First-principles data

Formula; Functional; Result
CN|Ge4|Br at −1.5% strain with 20×10¹² electrons per cm²; VASP (PBE, rigid bands); Stark-induced change in the band gap -23 meV
F|Ge2|F at +1.6% strain with 5×10¹² electrons per cm²; VASP (PBE, rigid bands); Stark-induced change in the band gap -10 meV
F|Si3|H at +1.5% strain with 17×10¹² holes per cm²; Quantum ESPRESSO (PBE, charged gate); "Stark-induced change in the band gap 28 meV; capacitance-equivalent thickness t_CET 1.77 nm"
H|Ge1Si1|CN at −0.5% strain with 6×10¹² holes per cm²; our DFT code (LDA, rigid bands); Stark-induced change in the band gap 3 meV
CH3|Ge4|CH3 with 5.5×10¹² holes per cm²; Quantum ESPRESSO (PBE, charged gate); "Stark-induced change in the band gap -28 meV; gate electrode voltage 0.613 V"
Cl|Si1Ge2Si1|NC at −2% strain with 10.5×10¹² holes per cm²; Quantum ESPRESSO (PBE, charged gate); "Stark-induced change in the band gap -16 meV; gate electrode voltage -1.28 V; capacitance-equivalent thickness t_CET 1.62 nm"
H|Ge1Si1|H at −3% strain with 15×10¹² electrons per cm²; VASP (PBE, rigid bands); "Stark-induced change in the band gap 62 meV; gate electrode voltage 2.59 V; capacitance-equivalent thickness t_CET 1.64 nm"
H|Si2|Cl at −2.8% strain with 12×10¹² electrons per cm²; r2SCAN meta-GGA; "Stark-induced change in the band gap -27 meV; capacitance-equivalent thickness t_CET 1.67 nm"